Simulation summary

Task: estimate the r²SCAN+rVV10 result for AlIn$_{7}$Sb$_{8}$ (space group No. 216).
Answer: calculated band gap 0.3 eV

Q: What does r2SCAN give for the (0001) face of Al$_{3}$Ru$_{2}$ (space group No. 164)?
A: The work function is 4.7 eV.

Task: estimate the PBEsol, on the structure from r²SCAN+U, of the electrons alone, at long wavelengths result for BMn$_{2}$O$_{4}$ (space group No. 14).
Answer: refractive index in PBEsol 2.655 and birefringence in PBEsol 0.617

Q: What does r²SCAN+U give for SrMn(SeO3)2 (space group P21/c)?
A: The magnetic moment is 0.0 μB/atom.

Q: What does r²SCANh give for perovskite LaO$_{3}$Rh (remark: without LO-TO splitting)?
A: The highest zone-center phonon is 643 cm-1.

Q: What does r2SCAN give for BaPdIn6 (space group P4/mmm)?
A: The formation energy is -0.5 eV/atom.

Q: What does r²SCAN+rVV10 give for ilmenite-type O$_{3}$TiZn?
A: The volume is 10 Å³/atom.

Task: estimate the the bands' velocities (r²SCAN, with PBEsol's spin-orbit correction) result for intermetallic PaPdGa5 (space group #123).
Answer: plasma energy in r2SCAN, with any correction for spin-orbit coupling 3.50 eV

Task: estimate the r2SCAN result for CuPd$_{7}$ (space group No. 225).
Answer: volume 15 Å³/atom

Q: What does r2SCAN give for CoCu$_{3}$Y$_{4}$ (space group No. 25)?
A: The formation energy is -0.2 eV/atom.

Task: estimate the r2SCAN result for corundum-type Mg$_{4}$Nb$_{2}$O$_{9}$.
Answer: lattice thermal conductivity along a at 300 K by the Boltzmann equation in r2SCAN 7.44 W/(m K), lattice thermal conductivity along b at 300 K by the Boltzmann equation in r2SCAN 7.44 W/(m K), lattice thermal conductivity along c at 300 K by the Boltzmann equation in r2SCAN 7.96 W/(m K), free path beyond which half of the heat is carried at 300 K by the Boltzmann equation in r2SCAN 49.0 nm, mean lattice thermal conductivity with one isotope of each element at 300 K by the Boltzmann equation in r2SCAN 7.69 W/(m K) and share of the heat-carrying phonons' scattering that is by four-phonon collisions at 300 K by the Boltzmann equation in r2SCAN 4.6 %

Q: What does r²SCAN+rVV10 give for As$_{4}$CdIn$_{2}$Sn (space group No. 121) (remark: without scattering by electrons)?
A: The lattice thermal conductivity along a at 300 K by the Boltzmann equation in r2SCAN is 12.60 W/(m K), the lattice thermal conductivity along b at 300 K by the Boltzmann equation in r2SCAN is 12.60 W/(m K), the lattice thermal conductivity along c at 300 K by the Boltzmann equation in r2SCAN is 12.10 W/(m K), the mean lattice thermal conductivity with one isotope of each element at 300 K by the Boltzmann equation in r2SCAN is 12.56 W/(m K) and the lattice thermal conductivity in its best direction at 300 K by the Boltzmann equation in r2SCAN is 12.60 W/(m K).

Q: What does r²SCAN+rVV10 give for ZrGe2O6 (space group P42/mnm) (temperature: 300)?
A: The lattice thermal conductivity along c at 300 K by the Boltzmann equation in r2SCAN is 11.06 W/(m K).

Task: estimate the r2SCAN result for the (310) face of MoSi$_{2}$Zr$_{2}$ (space group No. 127).
Answer: surface energy 2.4 J/m2

Q: What does r²SCANh give for HgO$_{4}$Sc$_{2}$ (space group No. 227)?
A: The calculated band gap is 2.7 eV.

Q: What does r²SCAN+U give for Cd$_{2}$O$_{8}$Pt$_{3}$ (space group No. 12)?
A: The shear modulus is 42 GPa and the Young's modulus is 113 GPa.

Q: What does phonons at Γ and the response to a field (r²SCAN+rVV10) give for chalcopyrite MgSb$_{2}$Sn?
A: The static permittivity, as AMSET was given it is 13.6 and the polar phonon's effective energy is 24 meV.

Q: What does r2SCAN give for the (10-17) face of CaO$_{5}$Sr$_{4}$ (space group No. 166)?
A: The surface energy is 0.8 J/m2.

Task: estimate the HSE06 result for F$_{2}$O$_{6}$S$_{2}$Sn (space group No. 14).
Answer: calculated band gap 5.6 eV

Q: What does G0W0@r²SCAN (with r²SCAN's spin-orbit coupling added) give for Cd$_{4}$Se$_{5}$Zn (space group No. 160)?
A: The calculated least direct gap by G0W0 with spin-orbit coupling is 1.67 eV and the calculated excess of the least direct gap over the band gap by G0W0 with spin-orbit coupling is 0.00 eV.

Task: estimate the HSE06 result for BaCa$_{2}$MgO$_{8}$Si$_{2}$ (space group No. 147).
Answer: magnetic moment 0.0 μB/atom

Task: estimate the Boltzmann equation in r²SCAN+rVV10 result for AuOY$_{3}$ (space group No. 62) (temperature: 300) (remark: without scattering by electrons; metallic, and in good metals electrons carry most of the heat; the lattice part leaves out scattering by electrons, so may be too high).
Answer: mean lattice thermal conductivity in r2SCAN with dispersion forces at 300 K 2.91 W/(m K), lattice thermal conductivity in its worst direction at 300 K by the Boltzmann equation in r2SCAN 2.56 W/(m K) and ratio of the best direction's lattice thermal conductivity to the worst's at 300 K by the Boltzmann equation in r2SCAN 1.26

Q: What does HSEsol give for CsMg$_{4}$P$_{3}$ (space group No. 123)?
A: The electronic permittivity is 5.96, the lowest optical vibration at Γ is 41 cm⁻¹ and the highest vibration at Γ, with the longitudinal shift is 411 cm⁻¹.

Q: What does r2SCAN give for NdRhGe3 (neodymium rhodium germanide) (space group #107)?
A: The density is 7.95 g/cm³, the energy above competing phases is -4 meV/atom and the states at Fermi level is 0.29 per eV per atom.

Q: What does r²SCAN+rVV10 give for LiSb$_{3}$Zr$_{2}$ (space group No. 115)?
A: The formation energy is -0.6 eV/atom.

Q: What does r2SCAN give for CNZr$_{2}$ (space group No. 166)?
A: The spin polarisation of the current, negative for the minority spin is 0.00 %.

Task: estimate the HSE06 result for AlK$_{3}$Te$_{3}$ (space group No. 14).
Answer: calculated least direct gap 3.13 eV, calculated band gap with spin-orbit coupling 2.91 eV, density 3.15 g/cm³ and energy above competing phases -51 meV/atom

Q: What does r2SCAN give for BaO$_{6}$Sb$_{2}$ (space group No. 162)?
A: The shear modulus is 44 GPa and the Young's modulus is 114 GPa.

Q: What does perturbation theory for the dielectric response (r²SCAN) give for Ag3AsS4 (space group Pmn21)?
A: The electronic permittivity behind the polarons is 7.56.

Q: What does r²SCAN+rVV10 give for MgS$_{3}$Zn$_{2}$ (space group No. 44)?
A: The density is 3.41 g/cm³, the energy above competing phases is 31 meV/atom and the cohesive energy is 3.59 eV/atom.

Task: estimate the r2SCAN result for the (331) face of AlNi$_{7}$ (space group No. 225).
Answer: surface energy 2.4 J/m2

Q: What does MPB, on r²SCAN with the gap of HSE06 give for cubic O$_{6}$Pb$_{2}$ScTa (space group No. 225)?
A: The shortest wavelength at which a waveguide's dispersion is anomalous is 625 nm.